DFT results

When intermetallic LuPtGa (Pnma) is calculated with r2SCAN, the electrons per atom (filled shells, Lu 5d) is 2.1, the band centre from the Fermi level (filled shells, Lu 5d) is -3.14 eV, the electrons per atom (filled shells, Lu 4f) is 14, the band centre from the Fermi level (filled shells, Lu 4f) is -5.04 eV, the electrons per atom (filled shells, Pt 5d) is 8.9 and the band centre from the Fermi level (filled shells, Pt 5d) is -3.82 eV. When L11 CuPt is calculated with r2SCAN, the electrons per atom (filled shells, Pt 5d) is 9.1, the band centre from the Fermi level (filled shells, Pt 5d) is -3.49 eV, the electrons per atom (filled shells, Cu 3d) is 9.8 and the band centre from the Fermi level (filled shells, Cu 3d) is -2.35 eV. When ordered Sc3In0.5Ga0.5 (P4/mmm) is calculated with r2SCAN, the electrons per atom (filled shells, Ga 4s) is 1.3, the band centre from the Fermi level (filled shells, Ga 4s) is -6.36 eV, the electrons per atom (filled shells, Ga 4p) is 2.9 and the band centre from the Fermi level (filled shells, Ga 4p) is -1.89 eV. We ran r2SCAN on La2AlGe (P21/m) and found that its electrons per atom (filled shells, Ge 4s) is 1.3, its band centre from the Fermi level (filled shells, Ge 4s) is -8.35 eV, its electrons per atom (filled shells, Ge 4p) is 2.9 and its band centre from the Fermi level (filled shells, Ge 4p) is -2.15 eV. When intermetallic Sc4Pt2Zn3 (P-3m1) is calculated with r2SCAN, the electrons per atom (filled shells, Sc 3d) is 2.0, the band centre from the Fermi level (filled shells, Sc 3d) is -2.15 eV, the electrons per atom (filled shells, Pt 5d) is 9.0, the band centre from the Fermi level (filled shells, Pt 5d) is -3.90 eV, the electrons per atom (filled shells, Zn 3d) is 9.9 and the band centre from the Fermi level (filled shells, Zn 3d) is -7.37 eV. When intermetallic GdThPd2 (Amm2) is calculated with r2SCAN, the electrons per atom (filled shells, Gd 5d) is 2.0, the band centre from the Fermi level (filled shells, Gd 5d) is -2.18 eV, the electrons per atom (filled shells, Gd 4f) is 7.0, the band centre from the Fermi level (filled shells, Gd 4f) is -5.54 eV, the electrons per atom (filled shells, Th 6d) is 2.8 and the band centre from the Fermi level (filled shells, Th 6d) is -2.40 eV. We ran r2SCAN on SrZn2GaSi (Imm2) and found that its electrons per atom (filled shells, Zn 3d) is 10, its band centre from the Fermi level (filled shells, Zn 3d) is -7.67 eV, its electrons per atom (filled shells, Ga 4s) is 1.4, its band centre from the Fermi level (filled shells, Ga 4s) is -6.58 eV, its electrons per atom (filled shells, Ga 4p) is 2.8 and its band centre from the Fermi level (filled shells, Ga 4p) is -3.48 eV. We ran r2SCAN on ordered AgIn0.5Ga0.5 (R3m) and found that its electrons per atom (filled shells, Ga 4s) is 1.4, its band centre from the Fermi level (filled shells, Ga 4s) is -5.94 eV, its electrons per atom (filled shells, Ga 4p) is 2.2 and its band centre from the Fermi level (filled shells, Ga 4p) is -3.59 eV. When Cs2PbPdCl6 (cesium lead palladium chloride) (Fm-3m) is calculated with r²SCAN+rVV10, the electrons per atom (filled shells, Cs 5p) is 6.0, the band centre from the valence band top (filled shells, Cs 5p) is -7.65 eV, the electrons per atom (filled shells, Pb 6s) is 1.9, the band centre from the valence band top (filled shells, Pb 6s) is -7.00 eV, the electrons per atom (filled shells, Pb 6p) is 1.4 and the electrons per atom (filled shells, Pd 4d) is 8.6. We ran r²SCAN+U+rVV10 on bobjonesite (VO(SO4)·3H2O) and found that its electrons per atom (filled shells, O 2p) is 4.9 and its band centre from the valence band top (filled shells, O 2p) is -4.41 eV. We ran r2SCAN on Bi2ScInO6 (bismuth scandium indium oxide) (R3) and found that its electrons per atom (filled shells, Bi 6s) is 1.7, its band centre from the valence band top (filled shells, Bi 6s) is -8.13 eV, its electrons per atom (filled shells, Bi 6p) is 1.3, its band centre from the valence band top (filled shells, Bi 6p) is -3.34 eV, its electrons per atom (filled shells, Sc 3d) is 1.2 and its band centre from the valence band top (filled shells, Sc 3d) is -2.69 eV. We ran r²SCAN+rVV10 on BaRbPTe4 (P21/m) and found that its electrons per atom (filled shells, Te 5s) is 1.9, its band centre from the valence band top (filled shells, Te 5s) is -10.36 eV, its electrons per atom (filled shells, Te 5p) is 4.6 and its band centre from the valence band top (filled shells, Te 5p) is -1.84 eV. We ran r2SCAN on Li2PaTaO6 (P21/c) and found that its electrons per atom (filled shells, O 2p) is 4.8 and its band centre from the valence band top (filled shells, O 2p) is -1.96 eV. When Ba3ThZr2O9 (barium thorium zirconium oxide) (P-3m1) is calculated with r2SCAN, the electrons per atom (filled shells, Ba 5p) is 5.9, the band centre from the valence band top (filled shells, Ba 5p) is -11.18 eV, the electrons per atom (filled shells, Th 6d) is 1.6, the band centre from the valence band top (filled shells, Th 6d) is -2.50 eV, the electrons per atom (filled shells, Th 5f) is 0.8 and the band centre from the valence band top (filled shells, Th 5f) is -1.35 eV. When intermetallic Sc4TcTl3 (P4/mmm) is calculated with r2SCAN, the electrons per atom (filled shells, Tl 6p) is 2.4 and the band centre from the Fermi level (filled shells, Tl 6p) is -2.41 eV. When Ti5Ge2Sb (I4/mcm) is calculated with r2SCAN, the electrons per atom (filled shells, Sb 5s) is 1.5, the band centre from the Fermi level (filled shells, Sb 5s) is -10.32 eV, the electrons per atom (filled shells, Sb 5p) is 3.8 and the band centre from the Fermi level (filled shells, Sb 5p) is -3.70 eV. We ran r²SCAN+U on CaCrO5As (C2/c) and found that its electrons per atom (filled shells, Cr 3d) is 4.1, its band centre from the valence band top (filled shells, Cr 3d) is -2.66 eV, its electrons per atom (filled shells, As 4s) is 0.5, its band centre from the valence band top (filled shells, As 4s) is -10.68 eV, its electrons per atom (filled shells, As 4p) is 1.2 and its band centre from the valence band top (filled shells, As 4p) is -7.13 eV. When Sn3SbSe6 (P21/m) is calculated with r²SCAN+rVV10, the electrons per atom (filled shells, Se 4p) is 4.4 and the band centre from the Fermi level (filled shells, Se 4p) is -3.14 eV. We ran r²SCAN+U on Ag2CuHgF6 (silver copper mercury fluoride) (P21/c) and found that its electrons per atom (filled shells, Ag 4d) is 9.9, its band centre from the valence band top (filled shells, Ag 4d) is -0.72 eV, its electrons per atom (filled shells, Cu 3d) is 9.1, its band centre from the valence band top (filled shells, Cu 3d) is -3.44 eV, its electrons per atom (filled shells, Hg 5d) is 9.9 and its band centre from the valence band top (filled shells, Hg 5d) is -5.12 eV. When Sr3MgPtO6 (strontium magnesium platinum oxide) (R-3c) is calculated with r2SCAN, the electrons per atom (filled shells, Pt 5d) is 7.6, the band centre from the valence band top (filled shells, Pt 5d) is -3.71 eV, the electrons per atom (filled shells, O 2p) is 5.2 and the band centre from the valence band top (filled shells, O 2p) is -2.57 eV. We ran r2SCAN on Ca3C3Te (P-6m2) and found that its electrons per atom (filled shells, C 2p) is 3.6, its band centre from the valence band top (filled shells, C 2p) is -4.19 eV, its electrons per atom (filled shells, Te 5s) is 1.8, its band centre from the valence band top (filled shells, Te 5s) is -10.51 eV, its electrons per atom (filled shells, Te 5p) is 5.4 and its band centre from the valence band top (filled shells, Te 5p) is -2.03 eV. When LaSc2Ag2Sn2 (R-3m) is calculated with r2SCAN, the electrons per atom (filled shells, Ag 4d) is 9.7, the band centre from the Fermi level (filled shells, Ag 4d) is -5.83 eV, the electrons per atom (filled shells, Sn 5s) is 1.4, the band centre from the Fermi level (filled shells, Sn 5s) is -7.89 eV, the electrons per atom (filled shells, Sn 5p) is 3.3 and the band centre from the Fermi level (filled shells, Sn 5p) is -2.53 eV. When K2SeF6 (P-3m1) is calculated with r2SCAN, the electrons per atom (filled shells, K 3p) is 6.0, the band centre from the valence band top (filled shells, K 3p) is -11.27 eV, the electrons per atom (filled shells, Se 4p) is 1.7, the band centre from the valence band top (filled shells, Se 4p) is -6.37 eV, the electrons per atom (filled shells, F 2p) is 5.5 and the band centre from the valence band top (filled shells, F 2p) is -3.34 eV. We ran r2SCAN on Fe5Zr2SiB2 (Pm) and found that its electrons per atom (filled shells, B 2p) is 2.7 and its band centre from the Fermi level (filled shells, B 2p) is -3.82 eV. We ran r2SCAN on intermetallic ScNiRhGa (F-43m) and found that its electrons per atom (filled shells, Sc 3d) is 1.9, its band centre from the Fermi level (filled shells, Sc 3d) is -2.80 eV, its electrons per atom (filled shells, Ni 3d) is 8.8, its band centre from the Fermi level (filled shells, Ni 3d) is -2.28 eV, its electrons per atom (filled shells, Rh 4d) is 8.4 and its band centre from the Fermi level (filled shells, Rh 4d) is -2.97 eV. When LiCl·H2O (Cmcm) is calculated with r2SCAN, the electrons per atom (filled shells, O 2p) is 5.1, the band centre from the valence band top (filled shells, O 2p) is -4.05 eV, the electrons per atom (filled shells, H 1s) is 0.4, the band centre from the valence band top (filled shells, H 1s) is -6.54 eV, the electrons per atom (filled shells, Cl 3p) is 5.7 and the band centre from the valence band top (filled shells, Cl 3p) is -0.72 eV. We ran r2SCAN on intermetallic Pd6ZnAl (Cmmm) and found that its electrons per atom (filled shells, Pd 4d) is 9.4, its band centre from the Fermi level (filled shells, Pd 4d) is -2.65 eV, its electrons per atom (filled shells, Zn 3d) is 10, its band centre from the Fermi level (filled shells, Zn 3d) is -6.93 eV, its electrons per atom (filled shells, Al 3p) is 2.0 and its band centre from the Fermi level (filled shells, Al 3p) is -3.76 eV. We ran r2SCAN on Sr2AlGe (strontium aluminum germanide) (Amm2) and found that its electrons per atom (filled shells, Al 3p) is 2.7, its band centre from the Fermi level (filled shells, Al 3p) is -1.58 eV, its electrons per atom (filled shells, Ge 4s) is 1.5, its band centre from the Fermi level (filled shells, Ge 4s) is -8.07 eV, its electrons per atom (filled shells, Ge 4p) is 3.8 and its band centre from the Fermi level (filled shells, Ge 4p) is -1.79 eV. We ran r2SCAN on KAlP2S7 (C2) and found that its electrons per atom (filled shells, K 3p) is 6.0, its band centre from the valence band top (filled shells, K 3p) is -13.03 eV, its electrons per atom (filled shells, Al 3p) is 1.7, its electrons per atom (filled shells, P 3p) is 2.8, its electrons per atom (filled shells, S 3p) is 4.6 and its band centre from the valence band top (filled shells, S 3p) is -2.27 eV. We ran r2SCAN on YRh3 (R-3m) and found that its electrons per atom (filled shells, Y 4d) is 1.9, its band centre from the Fermi level (filled shells, Y 4d) is -2.43 eV, its electrons per atom (filled shells, Rh 4d) is 8.2 and its band centre from the Fermi level (filled shells, Rh 4d) is -2.58 eV. When LaRu2As2 (lanthanum ruthenium arsenide) (I4/mmm) is calculated with r2SCAN, the electrons per atom (filled shells, As 4s) is 1.5, the band centre from the Fermi level (filled shells, As 4s) is -12.18 eV, the electrons per atom (filled shells, As 4p) is 3.4 and the band centre from the Fermi level (filled shells, As 4p) is -4.60 eV. When V2CoIr5 (Pbam) is calculated with r2SCAN, the electrons per atom (filled shells, V 3d) is 3.8, the band centre from the Fermi level (filled shells, V 3d) is -2.77 eV, the electrons per atom (filled shells, Co 3d) is 7.8, the band centre from the Fermi level (filled shells, Co 3d) is -2.25 eV, the electrons per atom (filled shells, Ir 5d) is 7.9 and the band centre from the Fermi level (filled shells, Ir 5d) is -3.81 eV.